First-principles data

Calculations on a pair made of phosphorus at the nitrogen position and an interstitial hydrogen atom in wurtzite GaN (P63mc) (charge -1, atom: P with 4 Ga at 2.20 to 2.25 Å, part of the defect) with PBEsol ΔSCF on r2SCAN geometries (remark: such values missed their lab check, which had only other elements) yield a P 2p binding energy minus that of phosphorus substituting for gallium in charge state +2 of -6.15 eV.